Calculated properties

Crystal	Symmetry	Functional	Remark	E_form [eV per atom]
Sc2GaAl2N5	R-3m	LDA	-	-1.64
Ca2ZrPbO6	P4/mmm	LDA	-	-2.67
Au3Cd	Pm-3m	optB88-vdW	-	-0.14
Ba4Y2ScSbSe10	Cm	PET-OMat-S (machine-learned potential)	-	-1.70
SiGe5P8	Pm	LDA	-	0.25
In2SeS	P-6m2	r2SCAN+D3(BJ)	-	-0.70
Co2AgPd	P2/m	PET-OMat-S (machine-learned potential)	-	0.28
IrCoAl4	P4/mmm	LDA	-	-0.57
TaNb3Sb4	Cm	r2SCAN	doubtful: it includes the strain energy of another functional's geometry	-0.17
NiFe2	Fm-3m	PET-OMat-S (machine-learned potential)	-	0.48
SrMgSe2	P4/mmm	AM05	-	-1.47
TlAsF6	R-3	r2SCAN+rVV10+SOC	-	-2.34
Zn3SeTe2	Imm2	PBE	-	-0.53
Sc3NbN4	Pm-3m	PBEsol	-	-1.93
TaNb4N5	P-6m2	PBEsol	-	-1.38
SnPb3Se2Te2	Pm	LDA	-	-0.44